First-principles data

| Compound | Space group | Case | Functional | Remark | Result |
|---|---|---|---|---|---|
| monoclinic HfO<sub>2</sub> | P2<sub>1</sub>/c | silver interstitial (Ag<sub>i</sub>), lowest-energy configuration for each charge state | HSE06 | the supercell may bias an open shell's anisotropy; not checked against measurements | defect level E(+2/+1) − E<sub>v</sub>, hydrostatic strain with ΔV/V₀ = -1.5% 1.505 eV; defect level E(+2/+1) − E<sub>v</sub>, hydrostatic strain with ΔV/V₀ = +1.5% 1.528 eV; CTL (+2/+1) referenced to the valence band edge, -2% in-plane biaxial strain on (001) 1.513 eV; CTL (+2/+1) referenced to the valence band edge, +2% in-plane biaxial strain on (001) 1.524 eV; defect level E(+2/+1) − E<sub>v</sub>, uniaxially stressed along [100] to -1% strain 1.517 eV; defect level E(+2/+1) − E<sub>v</sub>, uniaxially stressed along [100] to +1% strain 1.506 eV |
| CuAu-type InGaAs<sub>2</sub> | - | silicon–vacancy defect pair (Si<sub>In</sub>–V<sub>Ga</sub>), ordered phase of the alloy, minimum-energy defect configuration at each q | HSE06 | not checked against measurements | defect level E(-1/-2) − E<sub>v</sub>, hydrostatic strain with ΔV/V₀ = -1.5% 0.368 eV; defect level E(-1/-2) − E<sub>v</sub>, hydrostatic strain with ΔV/V₀ = +1.5% 0.391 eV; CTL (-1/-2) referenced to the valence band edge, -2% in-plane biaxial strain on (001) 0.275 eV; CTL (-1/-2) referenced to the valence band edge, +2% in-plane biaxial strain on (001) 0.441 eV; (-1/-2) charge transition level above the VBM at -1% strain under uniaxial stress along [100] of the tetragonal cell, most favorable defect orientation 0.321 eV; (-1/-2) charge transition level above the VBM at +1% strain under uniaxial stress along [100] of the tetragonal cell, most favorable defect orientation 0.371 eV |
| InGaZnO<sub>4</sub> | P2/m | oxygen–oxygen defect pair (O<sub>i</sub>–O<sub>i</sub>), chemically ordered cations, lowest-energy relaxed structure in each charge state | HSE06 | the pair may not be bound; not checked against measurements | defect level E(+2/0) − E<sub>v</sub>, hydrostatic strain with ΔV/V₀ = -1.5% 0.714 eV; defect level E(+2/0) − E<sub>v</sub>, hydrostatic strain with ΔV/V₀ = +1.5% 0.823 eV; CTL (+2/0) referenced to the valence band edge, -2% in-plane biaxial strain on (001) 0.927 eV; CTL (+2/0) referenced to the valence band edge, +2% in-plane biaxial strain on (001) 0.639 eV; defect level E(+2/0) − E<sub>v</sub>, uniaxially stressed along [100] to -1% strain 0.788 eV; defect level E(+2/0) − E<sub>v</sub>, uniaxially stressed along [100] to +1% strain 0.753 eV |
| alpha-Al<sub>2</sub>O<sub>3</sub> | R-3c | substitutional copper on the aluminum site (Cu<sub>Al</sub>), lowest-energy configuration for each charge state | HSE06 | the supercell may bias an open shell's anisotropy; not checked against measurements | defect level E(0/-1) − E<sub>v</sub>, hydrostatic strain with ΔV/V₀ = -1.5% 2.664 eV; defect level E(0/-1) − E<sub>v</sub>, hydrostatic strain with ΔV/V₀ = +1.5% 2.521 eV; CTL (0/-1) referenced to the valence band edge, -2% in-plane biaxial strain on (001) 2.698 eV; CTL (0/-1) referenced to the valence band edge, +2% in-plane biaxial strain on (001) 2.272 eV; defect level E(0/-1) − E<sub>v</sub> in the most stable orientation, uniaxially stressed along [100] to -1% strain 2.585 eV; defect level E(0/-1) − E<sub>v</sub> in the most stable orientation, uniaxially stressed along [100] to +1% strain 2.509 eV |